1. P63/mmc Mg(10-10) on Cmmm BiTi8O7(010), fit 2: r2SCAN+rVV10 work of separation 1.19 J/m², shortest distance across 2.36 Å, contact potential 0.623 eV
2. P213 CoSi(100)/Pm-3n Cr3Si(100): r2SCAN+rVV10 work of separation 4.95 J/m², shortest distance across 2.26 Å, contact potential 0.527 eV
3. I4/mcm Ta2Si(101)/P4/nmm BiOI(001): r2SCAN+rVV10 (remark: this method failed a lab check: work of separation) work of separation 0.743 J/m²
4. I-43m Ca4Al6O13(100)/Fm-3m MgO(100): r2SCAN+rVV10 work of separation 0.759 J/m², shortest distance across 1.83 Å, interface dipole -0.970 eV
5. Fm-3m Cu(111)/Pbcn CaB2O4(101): r2SCAN+rVV10 (remark: this method failed a lab check: work of separation) work of separation 0.715 J/m²
6. R-3m LiRhO2(0001)/Pm-3m SrTiO3(110): r2SCAN+rVV10 work of separation 0.937 J/m², shortest distance across 1.81 Å, interface dipole -1.17 eV
7. Fm-3m NaCl(100)/Fm-3m ScN(100): r2SCAN+rVV10 work of separation 0.327 J/m², shortest distance across 2.73 Å, interface dipole -0.499 eV
8. P4mm BaTiO3(110) on P63mc InN(11-20): r2SCAN+rVV10 work of separation 1.33 J/m², shortest distance across 2.10 Å, interface dipole -0.555 eV
9. Pnma Cd2GeAs4(100)/R-3m Bi2Se3(0001): r2SCAN+rVV10 work of separation 0.299 J/m², shortest distance across 2.50 Å, interface dipole 0.195 eV
10. P63/mmc MoSe2(0001)/P-4m2 AlInAs2(112) [zincblende (110)]: r2SCAN+rVV10 work of separation 0.262 J/m², shortest distance across 3.47 Å, interface dipole 0.0239 eV
11. Pm-3m LaCd(100)/P21/c HfO2(10-1): r2SCAN+rVV10 (remark: this method failed a lab check: work of separation) work of separation 1.65 J/m²
12. Al(111)/LiF(001): r2SCAN+rVV10 (remark: this method failed a lab check: a work of adhesion's change between two substrates) work of separation 0.220 J/m², work of adhesion (at most twice the metal's surface energy) 0.219 J/m², contact angle 142 degrees